{"formula": "tetragonal InBi3Te4", "sg": "#139", "xc": "DFT-r2SCAN", "cell parameter a [Å]": 6.471, "lattice constant c [Å]": 12.76}